DFT results

crystal & space group & system & method & remark & result \\
\hline
Sn₂CuS₄ & I4₁/amd, tetragonal & - & r²SCAN & - & near-Fermi-level density of states (DOS, window half-width ≈ 0.4 eV) 0.366 states/eV per atom \\
Ta2NbN3 & P63/mmc & - & SOGGA & - & near-Fermi-level density of states (DOS, window half-width ≈ 0.4 eV) 0.275 states/eV per atom \\
Y2Ru3CoSi4 & P-4m2 & Fe substituting for Co, 1 in 4 & r²SCAN & - & near-Fermi-level density of states (DOS, window half-width ≈ 0.4 eV) 0.471 states/eV per atom \\
TiRhAl5 & P4/mmm & neutral Rh vacancy, 28-atom cell & DFT-LDA & - & near-Fermi-level density of states (DOS, window half-width ≈ 0.4 eV) 0.449 states/eV per atom \\
YAlSn2 & P4/mmm & neutral Y-on-Al antisite, 32-atom cell & OFR2 & - & near-Fermi-level density of states (DOS, window half-width ≈ 0.4 eV) 0.468 states/eV per atom \\
fcc Ir & Fm-3m & - & r²SCAN & - & near-Fermi-level density of states (DOS, window half-width ≈ 0.4 eV) 0.849 states/eV per atom \\
Ti₂Se & C2/m, monoclinic & - & GGA-PBEsol & - & near-Fermi-level density of states (DOS, window half-width ≈ 0.4 eV) 0.941 states/eV per atom \\
Al₄Au₄Ba₃ & I4̄2m, tetragonal & neutral Au interstitial (Auᵢ), 33-atom cell & HSE & - & near-Fermi-level density of states (DOS, window half-width ≈ 0.4 eV) 0.455 states/eV per atom \\
Ag₃Zn₂ & C2/m, monoclinic & - & r²SCAN & - & near-Fermi-level density of states (DOS, window half-width ≈ 0.4 eV) 0.242 states/eV per atom \\
Rh₂CaBa₃O₉ & P3̄m1, trigonal & - & HSE & doubtful: the run may have ended in a false, metastable or unconverged electronic or spin state & near-Fermi-level density of states (DOS, window half-width ≈ 0.4 eV) 0.174 states/eV per atom; electron spin polarization in an energy window around E_F -100 % \\
V6PtIn & Pm-3 & Au substituting for Pt, 1 in 4 & SCAN+rVV10 & - & near-Fermi-level density of states (DOS, window half-width ≈ 0.4 eV) 1.157 states/eV per atom \\
Al₄Co₂Ir & R3̄m, rhombohedral & neutral N interstitial (Nᵢ), 28-atom cell & v2-sregTM & - & near-Fermi-level density of states (DOS, window half-width ≈ 0.4 eV) 0.582 states/eV per atom \\